Calculated properties

low-density amorphous InGaZnO₄ (4.75 g/cm³), In atom (neighbours O at 2.14, 2.17, 2.17, 2.22 and 2.52 Å; H at 1.83 Å; nearest metal Zn at 2.99 Å; 1.83 Å from the defect) at an O vacancy holding one H (charge -1; as H on metal; the missing O was bonded to 3 In; nearest metals In at 2.0 Å, In at 2.2 Å, In at 2.3 Å, Ga at 3.2 Å and Zn at 3.6 Å) | r²SCAN (remark: not checked against measurements; a learned potential made the glass; it may ionize in a larger cell; metals trap two of the electrons, and in HSE06 such forms are almost never as stable as charge +1; without the cell's charged background, about 0.2 eV higher per unit of positive charge; with the core hole its sign may differ) | initial-state In 1s binding-energy shift (relative to its element's mean in the defect-free film): 0.34 eV | initial-state In 1s binding-energy shift (relative to the same atom without the defect): 0.19 eV